Simulation summary

crystal & symmetry & case & method & remark & result \\
\hline
amorphous SiO$_2$ with a surface F coverage of 4.1 nm⁻² & - & etch step (*O)SiF3 + ClF3(g) → *OClF2 + SiF4(g) (ClF3 breaking the last Si-O back bond; once the site has reacted with 1 HF), at the Si atom initially coordinated to three F at 1.56, 1.57 and 1.57 Å and one O at 1.61 Å, breaking the 1.61 Å bond, 1.45 nm² supercell & HSE06-D3(BJ)//r²SCAN+rVV10 & r2SCAN+rVV10 missed its lab check on barriers; a lower path may exist; one patch of a glass that a learned potential made; one site of one small amorphous model; the surface is metastable, as it has a lower form & activation barrier relative to the adsorbed reactants 0.61 eV; barrier height relative to the separated reactants 0.45 eV; overall activation barrier including desorption (largest uphill energy difference from any state to a later one) 0.61 eV \\
gas-phase reaction TaI5 + H2S → TaI4(SH) + HI & - & - & r²SCAN-D4//PBE0-D3(BJ) & not checked against measurements; the barrier from the reactants' complex may be much higher & one-step enthalpic barrier at 298 K, measured from the isolated reactants 13.0 kJ/mol \\
gaseous Mo(NtBu)F⁺ & - & triplet, cation of: (tert-butylimido)fluoromolybdenum & ωB97M-V//ωB97X-D3(BJ) & the singlet is spin-contaminated, so the true gap is probably about twice this & singlet–triplet electronic energy gap (E$_S$ − E$_T$) 0.37 eV \\
lone manganese adatom on the graphene surface & - & - & transition-state theory on rev-vdW-DF2 & the same calculation in r2SCAN+rVV10 missed its lab check on barriers; the prefactor is assumed, and may be tenfold off; only a scale, as the barrier is under 3 kT & hopping rate per path in the easiest direction at 25 °C 1.3e+12 s⁻¹; hopping rate per path in the easiest direction at 100 °C 2.2e+12 s⁻¹; hopping rate per path in the easiest direction at 250 °C 4.5e+12 s⁻¹; hopping rate per path in the easiest direction at 400 °C 7e+12 s⁻¹ \\
substrate-free ZrO$_2$ film 5 cation layers thick, cut parallel to the (111) plane of the monoclinic P21/c crystal & - & surface excess of 4 O per 49 Å² on each side, as peroxo species & r²SCAN+rVV10 & not checked against measurements & mean interplanar spacing of cation planes 1 and 2 over both film surfaces, indexed from each surface inwards 2.863 Å; mean interplanar spacing of cation planes 2 and 3 over both film surfaces, indexed from each surface inwards 2.854 Å \\
[Ti(C$_6$H$_5$O$_3$)(OH)$_3$(H$_2$O)] species in an aqueous medium & - & distorted octahedral, singlet, ligand bound by 1 carbonyl O and 1 phenolic O; ligand, in any protonation state: maltolate & ωB97M-V/SMD//B3LYP-D4 with no outer waters & - & Wiberg bond order from Ti to the ligand's phenolic O 0.57; Wiberg bond order from Ti to the ligand's carbonyl O 0.35; min. Ti–O(hydroxo) Wiberg bond order (WBO) 0.91; maximum Ti–OH Wiberg bond index 0.94; Wiberg bond index for Ti–O(aqua) 0.21 \\
titanium trialuminide & No. 139 & free-standing [001] NW (diameter 0.61 nm), D022 structure, 16 atoms per repeat, as Al12Ti4, 300 K, current along the wire & PBEsol on rescaled r²SCAN geometries & not checked against measurements; partly reconstructed from the ideal cut & Sharvin conductance 1.94 G₀; ballistic conductance per unit area 0.516 ×10¹⁵ S/m²; per-area ballistic conductance ratio (G/A)/(G/A)_bulk 1.03; σ/σ$_{bulk}$ in the constant relaxation time approximation with τ = τ$_{bulk}$ 0.418; majority-spin ballistic conductance fraction G$_{maj}$/(G$_{maj}$ + G$_{min}$) 45 % \\
interstitial H in amorphous In-Ga-Zn oxide (In:Ga:Zn = 5:1:6) & - & charge -1, with H bonded to In at 1.85 Å, Zn at 1.91 Å, and 2.56 Å from the nearest O & DFT-r2SCAN & a learned potential made the glass; this method's wavenumbers just missed their lab check & wavenumber of the stiffest harmonic H mode 1405 cm-1; net charge on H by Bader partitioning -0.45 e \\
half-Heusler MgCuBi & F-43m & r2SCAN structure & LAK & - & ballistic conductance per unit area across the (001) plane 0.223 ×10¹⁵ S/m²; ballistic conductance per unit area across the (110) plane 0.227 ×10¹⁵ S/m²; ballistic conductance per unit area across the (111) plane 0.231 ×10¹⁵ S/m² \\
bare (0001)-oriented ruthenium surface & - & ordered monolayer of the phosphonic acid C4H11O3P (R-PO(OH)2 → RPO3* + H2, R = butyl), packing density 4.54 molecules/nm², 2 per supercell & optB88-vdW on rev-vdW-DF2 geometries & this kind of calculation missed its lab check; such changes were mostly too negative; noisy by about 0.05 eV & ΔΦ -1.16 eV \\
amorphous In-Zn oxide (In:Zn = 1:5) & - & O atom (bonded to 2 In and 1 Zn; to 2 In and 2 Zn without the defect; 2.70 Å from the defect) at interstitial H (charge -1; as H on metal; nearest metals Zn at 1.6 Å, Zn at 1.7 Å, Zn at 2.7 Å, Zn at 2.7 Å and Zn at 2.8 Å) & LAK on r²SCAN geometries & such values missed their lab check; a learned potential made the glass; usually not the lowest form at this charge; the sign means little, as η is near 1 & C_Q (e²qQ/h) of ¹⁷O 4.12 MHz \\
adsorbed CH$_3$CH$_2$CH$_2$ on the Mo–Si-terminated t-MoSi$_2$(110) surface (t = tetragonal) & - & - & RPBE//rev-vdW-DF2 & the same calculation in rev-vdW-DF2 missed its lab check & ΔE$_{form}$ (ref. CH$_4$(g) and H$_2$(g)) 2.49 eV \\